attack of HF2⁻, accompanied by NH4⁺, that cleaves the Si–O bond of Si(OSiH3)(OH)2-OH (a molecular model of SiO2) in water, with 3 extra water molecules treated explicitly, 1 mol L⁻¹ preassembled etchant, via an associative pathway by ωB97M-V/SMD//B3LYP-D4 (remark: this method missed its lab check; the change with temperature is unreliable) → ΔG‡(80 °C, largest rise from reactants or any earlier minimum) 57.8 kJ mol⁻¹, log10 of the Eyring rate constant per bond (s⁻¹) at 80 °C and 1 M preassociated etchant 4.3